DFT results

Calculations on GeNb2Se4 [P21/c] with r2SCAN+rVV10 yield a crystal density of 6.11 g cm⁻³, a decomposition energy (negative if stable) of 24 meV per atom, an energy of cohesion of 4.88 eV/atom and a total density of states (TDOS) at EF of 0.04 per eV per atom.
Calculations on c-Zr3N4 [I-43d] with r2SCAN yield a crystal density of 7.04 g cm⁻³, a decomposition energy (negative if stable) of 61 meV per atom and an energy of cohesion of 6.92 eV/atom. As measured, it has a density of 7.15 g/cm³ (cubic (c-Zr3N4)).
Calculations on Co3Ir2Ga4Al [C2/m] with r2SCAN yield a crystal density of 11.45 g cm⁻³, a decomposition energy (negative if stable) of 44 meV per atom, an energy of cohesion of 4.73 eV/atom and a total density of states (TDOS) at EF of 0.27 per eV per atom.
With r2SCAN+D4, we obtain for NbTe2 [Cc] a crystal density of 6.98 g cm⁻³, a decomposition energy (negative if stable) of 16 meV per atom and a total density of states (TDOS) at EF of 0.41 per eV per atom. When NbTe2 (hexagonal) is measured, the density is 7.62 g/cm³.